1. Bi2Si2O7 in C2/m: HSE06 shortest distance from Si to its first shell of neighbours 1.624 Å, longest distance from Si to its first shell of neighbours 1.646 Å
2. Sn5SiC4 in Cm: r2SCAN shortest distance from Si to its first shell of neighbours 2.778 Å, longest distance from Si to its first shell of neighbours 3.540 Å
3. Si7C in Pm: r2SCAN shortest distance from Si to its first shell of neighbours 1.944 Å, longest distance from Si to its first shell of neighbours 2.433 Å
4. Ru2Ni6Si3Ge in Pm: r2SCAN shortest distance from Si to its first shell of neighbours 2.227 Å, longest distance from Si to its first shell of neighbours 2.564 Å
5. Y4Au4SiGe3 in Cm: r2SCAN shortest distance from Si to its first shell of neighbours 2.518 Å, longest distance from Si to its first shell of neighbours 2.524 Å
6. titanium palladium nickel silicide Ti2PdNiSi4 in Pm: r2SCAN shortest distance from Si to its first shell of neighbours 2.399 Å, longest distance from Si to its first shell of neighbours 2.846 Å
7. SnSi7C2 in Cm: r2SCAN shortest distance from Si to its first shell of neighbours 1.908 Å, longest distance from Si to its first shell of neighbours 2.540 Å
8. Hf3Si3N8 in C2: r2SCAN shortest distance from Si to its first shell of neighbours 1.694 Å, longest distance from Si to its first shell of neighbours 1.856 Å
9. Rb2Si2Se5 in C2/c: r2SCAN shortest distance from Si to its first shell of neighbours 2.178 Å, longest distance from Si to its first shell of neighbours 2.319 Å
10. CoNiGeSi in Pm: r2SCAN shortest distance from Si to its first shell of neighbours 2.241 Å, longest distance from Si to its first shell of neighbours 2.371 Å
11. Ge13SiC2 in Cm: r2SCAN shortest distance from Si to its first shell of neighbours 2.343 Å, longest distance from Si to its first shell of neighbours 2.416 Å
12. cobalt palladium nickel silicide CoPdNi2Si4 in Pm: r2SCAN shortest distance from Si to its first shell of neighbours 2.230 Å, longest distance from Si to its first shell of neighbours 2.760 Å
13. zirconium iron silicide Zr2FeSi2 in C2/m: r2SCAN shortest distance from Si to its first shell of neighbours 2.243 Å, longest distance from Si to its first shell of neighbours 2.889 Å
14. cobalt hafnium zirconium silicide Co6HfZr2Si6 in C2/m: r2SCAN shortest distance from Si to its first shell of neighbours 2.215 Å, longest distance from Si to its first shell of neighbours 2.351 Å
15. moganite (silica): r2SCAN shortest distance from Si to its first shell of neighbours 1.611 Å, longest distance from Si to its first shell of neighbours 1.622 Å
16. TiMo2Si3Ge3 in C2: r2SCAN shortest distance from Si to its first shell of neighbours 2.554 Å, longest distance from Si to its first shell of neighbours 2.828 Å